{"formula": "Ni27Sb20Sm12", "sg": "P-6, no. 174", "xc": "r2SCAN+rVV10", "resistivity–MFP product [10⁻¹⁶ Ω m²]": 30.0, "ρ0λ along the optimal transport axis [10⁻¹⁶ Ω m²]": 13.4, "ρ0λ along the worst transport axis [10⁻¹⁶ Ω m²]": 78.3, "spin polarization of the current (negative for minority spin) [%]": 0.00, "plasma frequency ratio (largest/intermediate)": 2.8}